Simulation summary

compound	space group	method	remark	result	experiment
lithium perchlorate (LiClO₄)	Cmcm	DFT-HSE06	-	theoretical E_g (direct) 8.45 eV	-
C14 HfAl₂	-	r²SCAN+rVV10	-	shear modulus of elasticity 103 GPa; modulus of elasticity in tension 244 GPa	-
O1-cobalt dioxide	-	r²SCAN+U+rVV10	the magnetic order is undecided	largest atomic magnetic moment 1.04 μB; saturation magnetization 0.00 T	-
MnIr₂	Cm	r²SCAN+rVV10	-	formation energy per atom -0.28 eV atom⁻¹	-
(1 2 0) ordered Rb₁.₅Na₀.₅Te surface	Pmn2₁	DFT-r2SCAN	-	surface energy per unit area 0.23 J m-2	-
(0001) SnGeO₃ surface	R3̄	r²SCAN+rVV10	-	ionization energy 5.35 eV	-
(101̄0) 2H-silver surface	-	DFT-r2SCAN	-	surface energy per unit area 0.95 J m-2	Ag (Fm-3m): mean surface energy 1.14 J/m²
α-mercurous molybdate	C2/c	r²SCAN+D4	-	highest directional κ_L at room temperature (r2SCAN+vdW) 3.7 W m⁻¹ K⁻¹	-
BaGeS₃	P2₁/c	DFT-r2SCAN	-	shear modulus of elasticity 13 GPa; modulus of elasticity in tension 34 GPa	-
kappa-Hf₉W₄Co	-	r²SCAN, for the best-conducting or the mean polarisation	above a zero of ε1 at 1.50 eV that is too damped to count	ħω_p of the lowest plasmon (most conductive polarisation or polarisation average) 20.42 eV	-
YMoO₃	Pnma	a symmetry test for piezoelectricity	-	maximum electromechanical coupling coefficient k_t² 0.0 %; maximum longitudinal piezoelectric strain coefficient 0.0 pC/N; magnitude of the longitudinal piezoelectric coefficient d_33 along c 0.0 pC/N; maximum longitudinal piezoelectric stress coefficient 0.00 C/m2; maximum e31,f 0.00 C/m2; maximum longitudinal piezoelectric voltage coefficient 0.0 mV m/N	-
YMo₂SbO₉	C2/c	DFT-HSE06	-	theoretical bandgap energy 4.17 eV	-
Y₁₁Ni₄Al₉	Cmmm	DFT-r2SCAN	-	minimum over directions of the r2SCAN phonon-limited resistivity ρ at room temperature 26.35 μΩ-cm; resistivity ratio of the least conductive to the most conductive direction at the r2SCAN level 5.84; electrical resistivity due to phonon scattering at 77 K, calculated with Ziman's formula and the r2SCAN functional 8.55 μΩ-cm; phonon-limited TCR at room temperature 0.365 % per K; electron transport lifetime τ_tr at room temperature (Drude model, r2SCAN) 13.5 fs; intraband plasma energy at the r2SCAN level 2.55 eV	-
Sc₃GaO₆	R3̄	DFT-r2SCAN	without LO-TO splitting	highest optical phonon frequency at Γ 693 1/cm	-
CuFeGaO4	Imma	r²SCAN+U	-	mass per unit volume 5.75 g/cm^3; decomposition energy ΔE_d (compound minus competing phases) 78 meV/atom	-
BaPd₅	P6/mmm	DFT-r2SCAN	-	clean-limit London penetration depth (r2SCAN, with any spin-orbit correction) 55 nm; intrinsic coherence length ξ_0 (r²SCAN, SOC-corrected where applicable) 3070 nm; electron–phonon coupling constant times mean square phonon energy 55.6 meV²; α²F-weighted log-average phonon energy from r2SCAN, including any correction for SOC 9.5 meV	-